Calculated properties

crystal  symmetry  case  theory  remark  result
CaPb2SnTe4  P2/m, No. 10  neutral Sn-on-Te antisite (Sn_{Te}) (next to 1 Ca, 3 Pb and 2 Sn), 32-atom supercell  GGA-PBEsol  doubtful  net spin magnetization integrated over the cell 0.423 Bohr magnetons; maximum local spin moment 0.074 Bohr magnetons
alpha-Cu3V2O8  -  Te at the vanadium position (Te_{V}), substitution level 1/4  r²SCAN  -  net spin magnetization integrated over the cell 5 Bohr magnetons; maximum local spin moment 0.652 Bohr magnetons
VGeO4  I-4, No. 82  neutral Ge self-interstitial (Ge_{i}), 30-atom supercell  r²SCAN  -  net spin magnetization integrated over the cell 7 Bohr magnetons; maximum local spin moment 1.503 Bohr magnetons
BaCuBiSe3  P-1, No. 2  Co at the Cu position (Co_{Cu}), substitution level 1/6  GGA-PBEsol  -  net spin magnetization integrated over the cell 2 Bohr magnetons; maximum local spin moment 1.625 Bohr magnetons
NaHgBiF6  P3  neutral F interstitial, 27-atom cell  optB88-vdW  -  net spin magnetization integrated over the cell 1 Bohr magnetons; maximum local spin moment 0.552 Bohr magnetons
NiAg2Cu5  R3m  Li substituting for Cu (site 2 of 5), 5% Li  GGA-PBEsol  doubtful  net spin magnetization integrated over the cell 0.355 Bohr magnetons
AgTl2CrCl6  C2/m, No. 12  neutral Cl self-interstitial (Cl_{i}), 30-atom supercell  r2SCAN+rVV10  -  net spin magnetization integrated over the cell 8 Bohr magnetons; maximum local spin moment 2.740 Bohr magnetons
Sr2CaI6  -  Te at the I position (Te_{I}) (next to 2 Ca and 1 Sr) in a sheet, substitution level 1/18  GGA-PBEsol  -  net spin magnetization integrated over the cell 1 Bohr magnetons; maximum local spin moment 0.524 Bohr magnetons
tilasite (CaMgAsO4F)  -  Ge at the As position (Ge_{As}), substitution level 1/4  GGA-PBEsol  -  net spin magnetization integrated over the cell 1 Bohr magnetons; maximum local spin moment 0.391 Bohr magnetons
CsO4Br  I4_1/amd, No. 141  neutral Br vacancy (V_{Br}), 24-atom supercell  r²SCAN  doubtful: the run may have ended in a false, metastable or unconverged electronic or spin state  net spin magnetization integrated over the cell 3 Bohr magnetons; maximum local spin moment 0.521 Bohr magnetons
TiHf2NbO8  Cmmm, No. 65  neutral interstitial Li atom (Li_{i}), 24-atom supercell  r2SCAN+D3(BJ)  -  net spin magnetization integrated over the cell 3 Bohr magnetons; maximum local spin moment 0.558 Bohr magnetons
NbOBrI2  C2/m, No. 12  neutral Br vacancy (V_{Br}), 30-atom supercell  r2SCAN+rVV10  -  net spin magnetization integrated over the cell 1 Bohr magnetons
SiSSe  C2/m, No. 12  As at the S position (As_{S}), doped with 6.25% arsenic  r2SCAN+D3(BJ)  -  net spin magnetization integrated over the cell 1 Bohr magnetons; maximum local spin moment 0.381 Bohr magnetons
Ca2MgRuO6  C2/m, No. 12  neutral Ru vacancy (V_{Ru}), 40-atom supercell  HSE12  -  net spin magnetization integrated over the cell 0.000 Bohr magnetons; maximum local spin moment 1.245 Bohr magnetons
SnSi2  P2/m, No. 10  N at the Si position (N_{Si}) (site 2 of 4), substitution level 1/16  GAM  doubtful: the moment doesn't fit the electron count, so bands are partly filled on this k-mesh  net spin magnetization integrated over the cell 0.723 Bohr magnetons; maximum local spin moment 0.160 Bohr magnetons
Mg2VO3  Immm, No. 71  neutral Mg vacancy (Vac_{Mg}), 48-atom supercell  r2SCAN+rVV10  doubtful: the moment doesn't fit the electron count, so bands are partly filled on this k-mesh  net spin magnetization integrated over the cell 0.535 Bohr magnetons; maximum local spin moment 2.265 Bohr magnetons
rhombohedral perovskite LaNiO3  -  vanadium at the Ni position, doped with 25% vanadium  r²SCAN  -  net spin magnetization integrated over the cell 5 Bohr magnetons; maximum local spin moment 1.534 Bohr magnetons
hexagonal LiO  -  Mg at the Li position (Mg_{Li}) (site 2 of 2), substitution level 1/16  DFT-LDA  -  net spin magnetization integrated over the cell 1 Bohr magnetons; maximum local spin moment 0.133 Bohr magnetons
CaO2  C2/c, No. 15  Y at the Ca position (Y_{Ca}), doped with 12.5% yttrium  BLYP  -  net spin magnetization integrated over the cell 1 Bohr magnetons; maximum local spin moment 0.235 Bohr magnetons
MgC2  P4_2/mnm, No. 136  Ag at the Mg position (Ag_{Mg}), substitution level 1/16  DFT-LDA  -  net spin magnetization integrated over the cell 0.998 Bohr magnetons; maximum local spin moment 0.356 Bohr magnetons
V2AgO6  P-1  neutral O vacancy (site 3 of 3), 36-atom cell  MS1  -  net spin magnetization integrated over the cell 2 Bohr magnetons; maximum local spin moment 0.399 Bohr magnetons
chalcopyrite CdSiP2  -  Sn at the Cd position (Sn_{Cd}), substitution level 1/8  GGA-PBEsol  doubtful  net spin magnetization integrated over the cell 0.345 Bohr magnetons; maximum local spin moment 0.052 Bohr magnetons
In2S3  R-3c  Fe substituting for In, 1 in 16  DFT-LDA  -  net spin magnetization integrated over the cell 5 Bohr magnetons; maximum local spin moment 3.738 Bohr magnetons
eulytite (Bi4Si3O12)  -  Pd at the Si position (Pd_{Si}), substitution level 1/6  PBEsol+SOC  -  net spin magnetization integrated over the cell 1.969 Bohr magnetons; maximum local spin moment 0.736 Bohr magnetons; max. abs. orbital moment on a single atom 0.019 Bohr magnetons